{"compound": "LuPdSn", "space_group": "P31m", "system": "neutral Sn vacancy, 27-atom cell, from the pure elements", "method": "HSE06", "remark": "doubtful: it includes the strain energy of another functional's geometry", "ΔE_f [eV]": 2.3}